Within ωB97M-V//ωB97X-D3(BJ), gas-phase cleavage of PtO(OH)⁺ into PtO and OH with charge retention on OH (remark: not checked against measurements; unsure, as CCSD(T) disagrees; the double hybrid and the other functionals disagree) is found to have a dissociation energy at 0 K of 6.39 eV.
Within r2SCAN, a substrate-free layer, 2.32 nm thick, parallel to the (110) plane of iridium (Ir) [Fm-3m] (17-atomic-layer film with current flowing along [1-10] at 300 K) (remark: not checked against measurements) is found to have a ballistic conductance per width of 46.1 G₀/nm, a ballistic conductance per cross-sectional area of 1.54 ×10¹⁵ S/m², a ratio to the bulk's ballistic conductance per area of 0.768 and a ratio to the bulk's conductivity (at the same constant relaxation time) of 0.584.
tetragonal Hf0.5Zr0.5O2:Y,Nb (P42/nmc, 12.5% Y and 12.5% Nb relative to all cations) (stress-free, Hf12Zr12Y4Nb4O64 SQS supercell, one configuration) was studied in HSE06 on r²SCAN+rVV10 geometries (remark: not checked against measurements), where its theoretical band gap (counting any defect levels) equals 4.82 eV.
Within ωB97M(2)//PBE0-D3(BJ), the gas-phase reaction cyclo[C(CH2CH3)CH2CH2CH2CH2CH] → cyclo[C(CH2)CH2CH2CH2CH2CH] + CH3 is found to have a reaction enthalpy at 298 K of 323.1 kJ/mol.
The reaction Hf(NEtMe)4 → C12H31HfN4* + H* (by C-H scission; Hf(NEtMe)4 = tetrakis(ethylmethylamido)hafnium) at a full inhibitor layer of acetylacetone (enol) (bound by Hacac → C5H7O2* + ½ H2; 2.7 per nm²), less one molecule per cell, on clean Cu(111) surface (1.48 nm² surface unit cell) was studied in r²SCAN+rVV10 (remark: not checked against measurements; from a constrained structure, not a true saddle; the inhibitors move aside, over an unknown barrier), where its transition-state energy (relative to the separated reactants) equals -0.06 eV, its activation barrier (from the adsorbed state) equals 1.12 eV and its shift of the transition-state energy by the inhibitor (inhibited less uninhibited surface, each at its best site) equals 1.27 eV.
an isolated pair of neutral Ne and Hf atoms (lowest electronic state found, classical scattering by the repulsive part of the potential, by centre-of-mass energy) was studied in scalar-relativistic r²SCAN (remark: not checked against measurements), where its momentum-transfer cross section (at 100 eV) equals 3.25 Å², its momentum-transfer cross section (at 300 eV) equals 1.93 Å², its momentum-transfer cross section (at 1000 eV) equals 1.01 Å² and its momentum-transfer cross section (at 3000 eV) equals 0.504 Å².
the gas-phase dissociation W(iPr)Cl5⁺ (rearranged) → W(iPr)Cl4⁺ + Cl was studied in ωB97M-V//ωB97X-D3(BJ) (remark: not checked against measurements; a ground state's spin is unsure), where its dissociation energy at 0 K equals 2.96 eV.
The reaction C2H5* → H* + C2H4(g) (β-hydride elimination; the group's β H atom goes to a surface P atom that is bonded to its site) at the two atoms of one dimer (In-C2H5 and bare P) on otherwise adsorbate-free InP(001) in the 2×4 mixed-dimer structure (surface cell area 2.77 nm²) was studied in r²SCAN+rVV10, where its length of the new H-P bond in the product equals 1.42 Å.